crystal; space group; case; method; remark; result; experimental value
LaOBiSeS; -; 2D sheet; r²SCAN; -; EA 4.25 eV; -
orthorhombic Pt3NiS4; Pmmm; (110)-oriented surface, t_film = 12.0 Å; PBE; -; specific surface energy 0.61 J/m^2; -
monoclinic Hf2ZrTaSe8; C2/m; 2D sheet, number of layers: 1; PBE+D3(BJ); -; WF 5.00 eV; -
cubic Li3TlTe3; Pm-3m; -; PBE; -; electronic density of states near the Fermi level (within about 0.4 eV) 0.376 states/eV per atom; -
Cu3Se2; Cm; In substituting for Cu (7-fold site), 1 in 18; PBEsol; -; "lattice constant a 8.882 Å; lattice constant b 8.914 Å; lattice parameter c 4.389 Å; average of the 7 shortest interatomic distances from the doping site 2.682 Å; volume change per atom 2.983 %"; -
MgZnO2; P3m1; neutral Zn vacancy (site 2 of 3), 36-atom cell; PBEsol; -; "mean outward NN displacement Δr around the defect 0.219 Å; greatest distance moved by any host atom 0.243 Å"; -
orthorhombic Cs2Se3; Cmc2_1; (100)-oriented surface, t_film = 8.1 Å; PBE; -; specific surface energy 0.14 J/m^2; -
trigonal SrCd2Sb2; P-3m1; (11-20)-oriented surface, t_film = 9.6 Å; PBEsol; -; ionisation energy 3.88 eV; -
NbW2MoSe8; Pmm2; Sb substituting for Se (next to 2 Nb and 1 W), 12.5% Sb; PBE+D3(BJ); doubtful: the average over energy may be far from the value at the Fermi level itself, and can even change the other way; electronic density of states near the Fermi level (within about 0.4 eV) 0.289 states/eV per atom; -
orthorhombic FeNiB2; Amm2; (010)-oriented surface, t_film = 8.4 Å; LDA; -; total magnetic moment per atom 0.18 μB per atom; -
GeSi2; P1; Sb substituting for Ge (next to 1 Ge and 3 Si), 1 in 8; PBEsol; -; "lattice constant a 3.919 Å; lattice constant b 6.776 Å; lattice parameter c 10.31 Å; average of the 4 shortest interatomic distances from the doping site 2.576 Å; volume change per atom 1.490 %"; -
TaWMoN3; P3m1; neutral Mo-on-W antisite, 24-atom cell; revTPSS; -; electronic density of states near the Fermi level (within about 0.4 eV) 0.463 states/eV per atom; -
monoclinic In3AlGaN2As3; Cm; (010)-oriented surface, t_film = 7.8 Å; r²SCAN; -; calculated bandgap 1.01 eV; -
trigonal TiSSe; P3m1; -; r2SCAN+D3(BJ); -; average volume per atom 20.4 Å^3/atom; -
HfZrS4; Pc; -; LDA; -; directional harmonic mean hole mass ⟨1/m_h*⟩⁻¹ 0.354 m₀; -
In2GaS4; P3m1; -; LDA; -; electronic density of states near the Fermi level (within about 0.4 eV) 0.354 states/eV per atom; -
quaternary Heusler RuFeCoSi; -; (110)-oriented surface, t_film = 8.0 Å; MACE-MPA-0 (machine-learned potential); -; specific surface energy 2.07 J/m^2; -
cubic ZrIn3N4; Pm-3m; -; PET-MAD-S 1.6 (machine-learned potential); -; heat of formation -0.37 eV per atom; -
monoclinic CoTaNbO6; Cm; -; PBEsol; -; maximum local spin moment 2.435 Bohr magnetons; -
rhombohedral CoCu5S8; R-3m; -; TPSS; doubtful: it includes the strain energy of another functional's geometry; ΔE_mix vs. Fd-3m Co3S4 and Fd-3m Cu3S4 -38.02 meV per atom; -
WZ aluminum arsenide; -; (10-10)-oriented surface, t_film = 17.4 Å; PBEsol; -; "average nearest-neighbour interatomic distance 2.437 Å; vertical distance between the film's topmost and bottommost nuclei 15.56 Å; separation of the closest pair of atoms 2.360 Å"; -
tetragonal Mn2NiAu; P4/mmm; (110)-oriented surface, t_film = 6.3 Å; PBE; -; "average nearest-neighbour interatomic distance 2.562 Å; vertical distance between the film's topmost and bottommost nuclei 4.207 Å; separation of the closest pair of atoms 2.405 Å"; -
wurtzite zinc telluride; P6_3mc; (10-10)-oriented surface, t_film = 7.5 Å; PBE0@PBE; -; EA 2.92 eV; ZnTe (cubic, F-43m): electron affinity 3.5 eV
monoclinic ScCu2InO4; C2/m; (010)-oriented surface, t_film = 8.1 Å; HSE06; -; calculated bandgap 1.94 eV; -